Calculated properties

| crystal | symmetry | theory | result |
|---|---|---|---|
| BaPt$_3$Ga$_4$ | No. 123 | r2SCAN | electric field gradient V$_{zz}$ at Ba 5.44 ×10²¹ V/m²; EFG asymmetry parameter η at the Ba site 0.00; magnitude of e²qQ/h at the Ba site 31.1 MHz; highest-frequency Ba NQR line 15.5 MHz; electric field gradient V$_{zz}$ at Ga -2.32 ×10²¹ V/m²; EFG asymmetry parameter η at the Ga site 0.44 |
| Sc$_4$Ag$_3$Sn | No. 123 | r2SCAN | electric field gradient V$_{zz}$ at Sc -0.37 ×10²¹ V/m²; EFG asymmetry parameter η at the Sc site 0.99; magnitude of e²qQ/h at the Sc site 1.97 MHz; highest-frequency Sc NQR line 0.377 MHz; electric field gradient V$_{zz}$ at Sn -1.33 ×10²¹ V/m²; EFG asymmetry parameter η at the Sn site 0.00 |
| VFe$_4$Pt | No. 216 | r2SCAN | electric field gradient V$_{zz}$ at V 0.00 ×10²¹ V/m²; electric field gradient V$_{zz}$ at Fe -7.03 ×10²¹ V/m²; EFG asymmetry parameter η at the Fe site 0.00; electric field gradient V$_{zz}$ at Pt 0.00 ×10²¹ V/m² |
| NaSrPaO$_4$ | No. 74 | r2SCAN | electric field gradient V$_{zz}$ at Na 0.80 ×10²¹ V/m²; EFG asymmetry parameter η at the Na site 0.70; magnitude of e²qQ/h at the Na site 2.01 MHz; highest-frequency Na NQR line 1.08 MHz; electric field gradient V$_{zz}$ at Sr -9.26 ×10²¹ V/m²; EFG asymmetry parameter η at the Sr site 0.97 |
| TlSbTeSe | No. 160 | r²SCAN+rVV10 | electric field gradient V$_{zz}$ at Tl -5.76 ×10²¹ V/m²; EFG asymmetry parameter η at the Tl site 0.00; electric field gradient V$_{zz}$ at Sb -1.01 ×10²¹ V/m²; EFG asymmetry parameter η at the Sb site 0.00; magnitude of e²qQ/h at the Sb site 13.2 MHz; highest-frequency Sb NQR line 3.97 MHz |
| Pb$_2$LuAl$_3$O$_8$ | No. 224 | r2SCAN | electric field gradient V$_{zz}$ at Pb -38.3 ×10²¹ V/m²; EFG asymmetry parameter η at the Pb site 0.00; electric field gradient V$_{zz}$ at Lu -27.2 ×10²¹ V/m²; EFG asymmetry parameter η at the Lu site 0.00; magnitude of e²qQ/h at the Lu site 2296 MHz; highest-frequency Lu NQR line 492 MHz |
| AgMg$_2$SnSe$_4$ | No. 121 | r²SCAN+rVV10 | electric field gradient V$_{zz}$ at Ag -0.32 ×10²¹ V/m²; EFG asymmetry parameter η at the Ag site 0.00; electric field gradient V$_{zz}$ at Mg 0.36 ×10²¹ V/m²; EFG asymmetry parameter η at the Mg site 0.00; magnitude of e²qQ/h at the Mg site 1.73 MHz; highest-frequency Mg NQR line 0.518 MHz |
| Zr2N | P42/mnm | r2SCAN | electric field gradient V$_{zz}$ at Zr 8.76 ×10²¹ V/m²; EFG asymmetry parameter η at the Zr site 0.44; magnitude of e²qQ/h at the Zr site 37.3 MHz; highest-frequency Zr NQR line 10.8 MHz; electric field gradient V$_{zz}$ at N 0.18 ×10²¹ V/m²; EFG asymmetry parameter η at the N site 0.78 |
| SrCuGaSi$_2$ | No. 119 | r2SCAN | electric field gradient V$_{zz}$ at Sr 1.95 ×10²¹ V/m²; EFG asymmetry parameter η at the Sr site 0.00; magnitude of e²qQ/h at the Sr site 14.4 MHz; highest-frequency Sr NQR line 2.39 MHz; electric field gradient V$_{zz}$ at Cu -2.43 ×10²¹ V/m²; EFG asymmetry parameter η at the Cu site 0.00 |
| Nb2Co2AlBi | I-42d | r2SCAN | electric field gradient V$_{zz}$ at Nb -4.13 ×10²¹ V/m²; EFG asymmetry parameter η at the Nb site 0.88; magnitude of e²qQ/h at the Nb site 31.9 MHz; highest-frequency Nb NQR line 4.98 MHz; electric field gradient V$_{zz}$ at Co 4.55 ×10²¹ V/m²; EFG asymmetry parameter η at the Co site 0.95 |
| Ba$_4$YBi$_3$O$_{12}$ | No. 229 | r2SCAN | electric field gradient V$_{zz}$ at Ba -0.87 ×10²¹ V/m²; EFG asymmetry parameter η at the Ba site 0.00; magnitude of e²qQ/h at the Ba site 4.95 MHz; highest-frequency Ba NQR line 2.47 MHz; electric field gradient V$_{zz}$ at Y 0.00 ×10²¹ V/m²; electric field gradient V$_{zz}$ at Bi -22.5 ×10²¹ V/m² |
| (NH$_4$)$_3$Al$_2$(PO$_4$)$_3$ | No. 15 | r2SCAN | electric field gradient V$_{zz}$ at Al -0.65 ×10²¹ V/m²; EFG asymmetry parameter η at the Al site 0.61; magnitude of e²qQ/h at the Al site 2.31 MHz; highest-frequency Al NQR line 0.651 MHz |
| RbKNaAs | No. 164 | r²SCAN+rVV10 | electric field gradient V$_{zz}$ at As 0.041 ×10²¹ V/m²; EFG asymmetry parameter η at the As site 0.00; magnitude of e²qQ/h at the As site 0.307 MHz; highest-frequency As NQR line 0.153 MHz |
| Sr3Ir4Ge4 | I-43m | r2SCAN | electric field gradient V$_{zz}$ at Sr -16.1 ×10²¹ V/m²; EFG asymmetry parameter η at the Sr site 0.00; magnitude of e²qQ/h at the Sr site 119 MHz; highest-frequency Sr NQR line 19.8 MHz; electric field gradient V$_{zz}$ at Ge -11.3 ×10²¹ V/m²; EFG asymmetry parameter η at the Ge site 0.00 |
| BaCu$_2$SiSe$_3$S | No. 1 | r²SCAN+rVV10 | electric field gradient V$_{zz}$ at S 9.43 ×10²¹ V/m²; EFG asymmetry parameter η at the S site 0.61; magnitude of e²qQ/h at the S site 15.8 MHz; highest-frequency S NQR line 8.38 MHz |
| Rb$_2$SrCeS$_4$ | No. 10 | r²SCAN+rVV10 | electric field gradient V$_{zz}$ at Sr 3.89 ×10²¹ V/m²; EFG asymmetry parameter η at the Sr site 0.55; magnitude of e²qQ/h at the Sr site 28.7 MHz; highest-frequency Sr NQR line 4.66 MHz; electric field gradient V$_{zz}$ at Ce 10.3 ×10²¹ V/m²; EFG asymmetry parameter η at the Ce site 0.71 |
| NaTlUCl$_6$ | No. 163 | r²SCAN+U | electric field gradient V$_{zz}$ at Na 0.084 ×10²¹ V/m²; EFG asymmetry parameter η at the Na site 0.00; magnitude of e²qQ/h at the Na site 0.211 MHz; highest-frequency Na NQR line 0.106 MHz; electric field gradient V$_{zz}$ at Tl -0.74 ×10²¹ V/m²; EFG asymmetry parameter η at the Tl site 0.00 |
| LiInNpCl$_6$ | No. 163 | r²SCAN+U | electric field gradient V$_{zz}$ at Li -0.009 ×10²¹ V/m²; EFG asymmetry parameter η at the Li site 0.00; magnitude of e²qQ/h at the Li site 0.0085 MHz; highest-frequency Li NQR line 0.0043 MHz; electric field gradient V$_{zz}$ at In -1.50 ×10²¹ V/m²; EFG asymmetry parameter η at the In site 0.00 |
| Sr$_2$Pt$_3$AuSb$_4$ | No. 115 | r2SCAN | electric field gradient V$_{zz}$ at Sr -0.89 ×10²¹ V/m²; EFG asymmetry parameter η at the Sr site 0.67; magnitude of e²qQ/h at the Sr site 6.58 MHz; highest-frequency Sr NQR line 1.06 MHz |
| RhAu$_2$Zn | No. 123 | r2SCAN | electric field gradient V$_{zz}$ at Rh -2.73 ×10²¹ V/m²; EFG asymmetry parameter η at the Rh site 0.00; electric field gradient V$_{zz}$ at Zn 2.61 ×10²¹ V/m²; EFG asymmetry parameter η at the Zn site 0.00; magnitude of e²qQ/h at the Zn site 7.69 MHz; highest-frequency Zn NQR line 2.31 MHz |
| C8H11N3O6S | P-1 | r²SCAN+rVV10 | electric field gradient V$_{zz}$ at S -1.67 ×10²¹ V/m²; EFG asymmetry parameter η at the S site 0.72; magnitude of e²qQ/h at the S site 2.80 MHz; highest-frequency S NQR line 1.51 MHz |
| K$_2$SrPuO$_4$ | No. 10 | r²SCAN+U | electric field gradient V$_{zz}$ at Sr 10.1 ×10²¹ V/m²; EFG asymmetry parameter η at the Sr site 0.65; magnitude of e²qQ/h at the Sr site 74.5 MHz; highest-frequency Sr NQR line 12.0 MHz |
| Hf$_4$ZnGaC$_2$ | No. 187 | r2SCAN | electric field gradient V$_{zz}$ at Zn -13.0 ×10²¹ V/m²; EFG asymmetry parameter η at the Zn site 0.00; magnitude of e²qQ/h at the Zn site 38.3 MHz; highest-frequency Zn NQR line 11.5 MHz; electric field gradient V$_{zz}$ at Ga -16.7 ×10²¹ V/m²; EFG asymmetry parameter η at the Ga site 0.00 |
| NiAl2Si | P-3m1 | r2SCAN | electric field gradient V$_{zz}$ at Ni 0.95 ×10²¹ V/m²; EFG asymmetry parameter η at the Ni site 0.00; magnitude of e²qQ/h at the Ni site 3.71 MHz; highest-frequency Ni NQR line 1.85 MHz; electric field gradient V$_{zz}$ at Al 1.42 ×10²¹ V/m²; EFG asymmetry parameter η at the Al site 0.00 |